Calculated properties

CuIr3 in P4/mmm, #123
functional: hybrid DFT (HSE06)
remark: without LO-TO splitting
ω_max(Γ): 239 1/cm

Au2S4SiZn in Pmn2_1, #31, biaxially strained by -3.6% in the (001) plane, cell otherwise fixed
functional: PET-OMAD-S+D3(BJ) (machine-learned potential)
remark: without LO-TO splitting
ω_max(Γ): 567 1/cm

As2BaCuSr in Cmc2_1, #36
functional: DFT (PBEsol)
a-axis lattice constant: 4.329 angstrom
cell length b: 16.53 angstrom
cell parameter along the c axis: 7.544 angstrom
calculated density: 5.393 g/cm³
average distance from each atom to its closest neighbor: 2.731 angstrom
shortest center-to-vertex distance in the Ba coordination polyhedron: 3.136 angstrom

AgAuS in P2_1/m, #11, (100) biaxial strain, ε = +2%
functional: r²SCAN+D3(BJ)
a-axis lattice constant: 4.051 angstrom
cell length b: 6.077 angstrom
cell parameter along the c axis: 5.865 angstrom
calculated density: 8.448 g/cm³
average distance from each atom to its closest neighbor: 2.400 angstrom
shortest center-to-vertex distance in the Ag coordination polyhedron: 2.526 angstrom
experiment: unstrained AgAuS (petrovskaite): density = 9.44 g/cm³ (X-ray density)